{"formula": "BaAuZn", "sg": "C2/m", "xc": "r²SCAN", "optical dielectric constant (real part, 633 nm)": -5.9, "absorptive part ε_2 of the complex permittivity for 633 nm light": 13}
{"formula": "YAgTe2", "sg": "R-3m", "xc": "r2SCAN+rVV10", "energy above the ground-state hull [meV/atom]": 155, "cohesive energy [eV/atom]": 4.06, "density ρ [g/cm3]": 5.11, "ΔE_f with SOC [eV/atom]": -0.919, "experiment": "YAgTe2 (trigonal, CuScS2 type, P3m1): density = 6.6 g/cm³ (X-ray)"}
{"formula": "YAl6Si18O2N30", "sg": "P1", "xc": "r²SCAN", "formation enthalpy [eV/atom]": -1.39}
{"formula": "HfIn2", "sg": "Cmmm", "xc": "r²SCAN", "resistivity × MFP, worst axis [×10⁻¹⁶ Ω m²]": 32.1}
{"formula": "YMg3Ag2", "sg": "P63/mmc", "xc": "r²SCAN", "imaginary part of the interband dielectric function at 0.5 eV": 86, "imaginary part of the interband dielectric function at 0.75 eV": 41, "imaginary part of the interband dielectric function at 1 eV": 44, "imaginary part of the interband dielectric function at 1.25 eV": 31, "imaginary part of the interband dielectric function at 1.5 eV": 17, "imaginary part of the interband dielectric function at 2 eV": 10}
{"formula": "Sc2FeZnC", "sg": "P4/mmm", "xc": "r²SCAN", "logarithmic derivative of the magnetic moment with respect to volume": 1.60, "bulk modulus (K) [GPa]": 112}
{"formula": "Tl3AsS4", "sg": "Pnma", "xc": "r2SCAN+rVV10", "hole effective mass along b [m_0]": 0.51, "effective mass of holes in the a direction [m_0]": 0.88, "hole effective mass along the c axis [m_0]": 3.5}
{"formula": "Cs2EuI4", "sg": "I4/mmm", "xc": "r2SCAN+rVV10", "electron eff. mass (ab plane) [m_0]": 0.34}
{"formula": "Ca12Ni6Ga", "sg": "Im-3", "xc": "r²SCAN", "J_s [T]": 0.058, "spin polarisation at the Fermi level [%]": -28}
{"formula": "Na2Au2P2S6", "sg": "C2", "xc": "r²SCAN", "formation enthalpy [eV/atom]": -0.59}
{"formula": "La2CdSi2", "sg": "P4/mbm", "xc": "r²SCAN", "mean atomic volume [Å³/atom]": 25.4}
{"formula": "Cs2LiAgF4", "sg": "I-4", "xc": "r²SCAN", "r2SCAN gap without SOC [eV]": 3.33}
{"formula": "NbPd5Zn", "sg": "P4/mmm", "xc": "r²SCAN", "unscreened plasma frequency [eV]": 3.80, "root mean square (RMS) electron velocity on the Fermi surface [×10⁵ m/s]": 6.79, "ρ·λ [×10⁻¹⁶ Ω m²]": 24.1, "ω_p,min [eV]": 2.89, "highest plasma frequency ω_p in any direction [eV]": 4.18, "ρλ product along the best axis [×10⁻¹⁶ Ω m²]": 20.1}
{"formula": "CaCo2AsP", "sg": "I4mm", "xc": "r²SCAN", "absorption cross section per unit volume of a small sphere in water from 400 to 700 nm [μm²/μm³]": 21, "absorption cross section per unit volume of a small sphere in water from 700 to 1350 nm [μm²/μm³]": 7.4}
{"formula": "ScMn6Sn6", "sg": "P6/mmm", "xc": "r²SCAN", "magnetization M [μB/atom]": 0.00}
{"formula": "Mn2As2O7", "sg": "C2/m", "xc": "r2SCAN+U", "K/G": 2.60, "longitudinal elastic wave velocity (v_l) [km/s]": 6.19, "S-wave velocity V_S [km/s]": 3.12, "mean acoustic wave velocity [km/s]": 3.50, "θ_Debye [K]": 446, "amorphous limit of the lattice thermal conductivity [W/m·K]": 1.3}
{"formula": "CsCuF6", "sg": "R-3m", "xc": "r²SCAN", "nearest-neighbour bond length d(Cu–F) [angstrom]": 1.76, "nearest-neighbour bond length d(Cs–F) [angstrom]": 3.06}
{"formula": "Ba3AlS4Br", "sg": "Pnma", "xc": "r2SCAN+rVV10", "formation enthalpy [eV/atom]": -2.26}
{"formula": "Ba2Zn3Ga", "sg": "Fmmm", "xc": "r²SCAN", "shear modulus [GPa]": 7.0, "elastic modulus [GPa]": 19.7, "Poisson's ratio (μ)": 0.40, "density ρ [g/cm3]": 5.22, "bulk modulus (K) [GPa]": 32.0, "universal anisotropy factor A_U": 4.4}
{"formula": "Y2Rh3PtGe4", "sg": "P-4m2", "xc": "r²SCAN", "Fermi-level DOS including spin-orbit effects [per eV per atom]": 0.38}
{"formula": "BaSnPoO6", "sg": "P312", "xc": "r2SCAN shifted to the HSE06 gap", "threshold energy for direct absorption of 1 per micrometer [eV]": 3.58, "calculated excess of the optical onset over the energy gap [eV]": 0.46, "threshold energy for direct absorption of 10 per micrometer [eV]": 3.84, "optical absorption coefficient for vertical transitions at a wavelength of 589 nm [per μm]": 0.00, "ideal PCE at 0.5 μm absorber thickness (direct transitions only) [%]": 1.3}
{"formula": "Sr2CaPt2", "sg": "Immm", "xc": "r²SCAN", "optical dielectric constant (real part, 633 nm)": -3.1, "absorptive part ε_2 of the complex permittivity for 633 nm light": 10}
{"formula": "FeTa2S6", "sg": "Cm", "xc": "r2SCAN+rVV10", "calculated minimum vertical band gap in the presence of SOC [eV]": 1.39}
{"formula": "Nb4GaC2N", "sg": "P-6m2", "xc": "r²SCAN", "imaginary part of the interband dielectric function at 0.5 eV": 61, "imaginary part of the interband dielectric function at 0.75 eV": 43, "imaginary part of the interband dielectric function at 1 eV": 21, "imaginary part of the interband dielectric function at 1.25 eV": 19, "imaginary part of the interband dielectric function at 1.5 eV": 15, "imaginary part of the interband dielectric function at 2 eV": 20}
{"formula": "CaMg4Si3", "sg": "P4/mmm", "xc": "r²SCAN", "calculated E_g [eV]": 0.00}
{"formula": "Cs2PoF7", "sg": "C2/c", "xc": "r²SCAN", "5p-projected electron count per Cs site in the occupied bands": 6.0, "barycentre of the filled part of the Cs 5p band referenced to the valence band edge E_v [eV]": -5.45, "6p-projected electron count per Po site in the occupied bands": 1.2, "barycentre of the filled part of the Po 6p band referenced to the valence band edge E_v [eV]": -4.91, "2p-projected electron count per F site in the occupied bands": 5.6, "barycentre of the filled part of the F 2p band referenced to the valence band edge E_v [eV]": -2.52}
{"formula": "Rb2MoI2Cl4", "sg": "I4/mmm", "xc": "r2SCAN+U+rVV10", "Néel temperature [K]": 17, "T_MFA [K]": 22, "θ_CW [K]": -23, "magnon bandwidth [meV]": 5.9, "maximum magnon velocity [km/s]": 4.7, "slowest magnon speed [km/s]": 3.2}
{"formula": "K2SrGaBr5", "sg": "Cmc21", "xc": "r2SCAN+rVV10", "energy above the ground-state hull [meV/atom]": 114, "cohesive energy [eV/atom]": 3.32, "density ρ [g/cm3]": 3.34}
{"formula": "LaAg8Se6", "sg": "R-3", "xc": "r²SCAN", "lanthanum electric field gradient (V_zz) [×10²¹ V/m²]": 1.70, "η of the EFG at La": 0.00, "size of the La NMR quadrupolar coupling C_Q [MHz]": 8.47, "highest La NQR frequency [MHz]": 1.82, "selenium electric field gradient (V_zz) [×10²¹ V/m²]": -11.0, "η of the EFG at Se": 0.69}
{"formula": "Mg2Ag9Al4", "sg": "P-3m1", "xc": "r²SCAN", "mean Bader effective charge Q_B of Mg [e]": 1.58, "mean Bader effective charge Q_B of Ag [e]": -0.61, "mean Bader effective charge Q_B of Al [e]": 0.58}
{"formula": "NiCo2SiO4", "sg": "Cm", "xc": "r2SCAN+U", "rate of change of the band gap with pressure [meV/GPa]": 4.3, "calculated volumetric deformation potential of the energy gap [eV]": -0.51, "logarithmic derivative of the magnetic moment with respect to volume": 0.08, "bulk modulus (K) [GPa]": 119}
{"formula": "Ba3GeO", "sg": "Imma", "xc": "r2SCAN + SOC", "spin splitting ΔE_VB [meV]": 0.00, "valence-band spin-splitting constant [eV Å]": 0.00, "spin splitting Δ_CB [meV]": 0.00, "spin-splitting coefficient α_CB [eV Å]": 0.00}